{"compound": "Mg3ZnO4", "space_group": "Pm-3m", "method": "PBEsol, with the gap widened to HSE06's", "optical dielectric constant ε∞ with the gap opened to match HSE06": 3.3, "static relative permittivity εr with the bandgap opened to match HSE06": 12.7}
{"compound": "MgO", "space_group": "Fm-3m", "method": "HSE06", "lattice thermal conductivity along the most conductive direction at room temperature from the Boltzmann transport equation with HSE06 [W/mK]": 54.28}
{"compound": "TlPb", "space_group": "R-3m", "method": "r²SCAN", "incompressibility [GPa]": 38}
{"compound": "CaZrMn4Si4", "space_group": "P4/mmm", "system": "(001) surface", "method": "r²SCAN", "workfunction [eV]": 2.17}
{"compound": "K2SiAs2", "space_group": "Ibam", "method": "r²SCAN", "electronic contribution to the dielectric constant from r2SCAN": 5.59}
{"compound": "Y2BeO4", "space_group": "Pnma", "method": "AMSET without the carriers' screening of phonons (r2SCAN's bands fitted to HSE06's, with spin-orbit coupling)", "fraction of electron scattering due to polar phonons in the pure crystal at 900 K [%]": 99, "n-type power factor anisotropy at 900 K (AMSET, best-axis peak over worst-axis value at the same doping)": 2.3, "peak n-type thermoelectric power factor S²σ at 900 K along the most favorable axis, from AMSET [μW/(cm K²)]": 2.4, "electrical conductivity at an electron concentration of 10¹⁹ cm⁻³ and 900 K (AMSET) [S/cm]": 8, "AMSET carrier mobility at an n-type doping level of 10¹⁹ cm⁻³ and T = 900 K [cm² V⁻¹ s⁻¹]": 5}
{"compound": "LaHg2", "space_group": "P6/mmm", "method": "vdW-DF-cx", "calculated band gap [eV]": 0.00}
{"compound": "HgCdO2", "space_group": "C2/m", "method": "r2SCANh", "calculated band gap [eV]": 1.78}
{"compound": "Cu13Al3", "space_group": "Amm2", "method": "r2SCAN, Reuss's bound at 300 K", "r2SCAN Reuss-averaged bulk modulus at room temperature [GPa]": 141.9}
{"compound": "Cd3AlO4", "space_group": "I-42m", "method": "r²SCAN", "electrical resistivity due to phonon scattering at room temperature in the direction of highest conductivity (r²SCAN plus any spin-orbit coupling correction) [micro-ohm cm]": 39.14}
{"compound": "spinel ZnIn2O4", "space_group": "Fd-3m", "method": "Boltzmann equation in the hybrid HSE06", "fractional contribution of the wave-like channel to κph at room temperature (BTE, HSE06 force constants) [%]": 2.57, "max-to-min anisotropy ratio of the phonon thermal conductivity at room temperature from HSE06 BTE calculations": 1.00, "phonon thermal conductivity κph in the direction where it is lowest, from the Boltzmann equation with HSE06 at room temperature [W/mK]": 17.13, "mode-averaged relative phonon linewidth ⟨Γ/ω⟩ (HSE06 + BTE, 300 K) [%]": 1.61, "HSE06-BTE ⟨κl⟩ at room temperature [W/mK]": 17.13, "average lattice thermal conductivity at room temperature for a grain size of 20 nm (HSE06) [W/mK]": 4.08}
{"compound": "Co2Mn3O8", "space_group": "Pmn21", "method": "PBEsol+DMFT at 600 K with no U on the anions", "E(α = 5 μm⁻¹) in DMFT (insulator) [eV]": 1.8, "absorption coefficient at a wavelength of 633 nm from dynamical mean-field theory [per μm]": 7.4, "633 nm optical reflectivity within DMFT [%]": 25, "energy gap of the paramagnetic state in the DFT+DMFT calculation of optical properties [eV]": 1.4, "DMFT-calculated solar absorptivity of the insulator at a film thickness of 200 nm [%]": 48}
{"compound": "Nb2Pd8Pt", "space_group": "C2/m", "method": "r²SCAN", "crystallographic density Dx [g cm⁻³]": 12.18, "formation energy ΔEcp relative to the most competing phases [meV atom⁻¹]": 16, "cohesive energy [eV per atom]": 5.06, "DOS(EF) [per eV per atom]": 0.64}
{"compound": "MgCdTe2", "space_group": "P-4m2", "method": "a model fitted to full electron-phonon transport (PBEsol, on bands fitted to HSE06's, with spin-orbit coupling)", "optimal orientation-averaged n-type S²σ from a model fitted to full e-ph matrix elements [μW/(cm K²)]": 5.8}
{"compound": "Fe5GeB2", "space_group": "I4/mcm", "system": "(001) surface", "method": "r²SCAN", "workfunction [eV]": 4.82}
{"compound": "filled skutterudite Co4SnSb12", "method": "r2SCAN, from the Fermi surface", "mean plasma energy ħω_p [eV]": 2.88}